Computed values

| crystal | space group | system | method | density of states within about 0.2 eV of the Fermi level [states/eV per atom] |
|---|---|---|---|---|
| TiWS2Se2 | - | freestanding sheet | PBE | 0.448 |
| orthorhombic TaNbMo2P4 | #38 | - | PBEsol | 0.459 |